{"formula": "K2I3Cl", "sg": "P-1", "xc": "PET-OMAD-S (machine-learned potential)", "formation enthalpy [eV per atom]": -1.2}
{"formula": "Cu2NbTaSi4", "sg": "P4mm", "xc": "r2SCAN+SOC", "formation enthalpy [eV per atom]": -0.4}